First-principles data

Within r²SCAN+rVV10, the band of the antisymmetric N-H stretch of hydrogen-bonded NH2 bonded to Si (one mode per cell) at the reacting site before the step N-MoF5* + N2H4 → N-MoF4(NHNH2)* + HF (earlier: MoF6 binds at N-H and loses F as HF; one surface proton had also moved) on (0001)-oriented β-Si₃N₄ with 6.0 NH₂ and 6.0 NH surface species per nm² (in-plane cell area of 1.5 nm²) is found to have a mean internuclear distance r of the bonds taking part in the stretch of 1.013 Å, a Cartesian harmonic force constant k coupling the two atoms along their bond of 41.2 eV/Å² and a d(H···N) of 2.18 Å.
The band of the antisymmetric Ge-H stretch of GeH3 bonded to Ge (2 modes per cell) at the reacting site after the step GeH4(g) → GeH3* + H* (at neighbouring atoms of two dimers in one row (bare Ge and bare Ge)) on clean Si(001)-2×1 (2.4 nm² cell) was studied in rev-vdW-DF2 (remark: the product may have lower forms), where its mean internuclear distance r of the bonds taking part in the stretch equals 1.540 Å.
Within r²SCAN+rVV10, the band of the antisymmetric Si-O stretch of O bonded to two Si (one mode per cell) at the reacting site after the step O-H* + SiH2I2 → O-SiH2I* + HI on amorphous SiO2 with 4.1 OH per nm² (1.5 nm² cell) (remark: one small patch, and a learned potential made the glass; the product may have lower forms) is found to have a mean internuclear distance r of the bonds taking part in the stretch of 1.617 Å and a Cartesian harmonic force constant k coupling the two atoms along their bond of 26.9 eV/Å².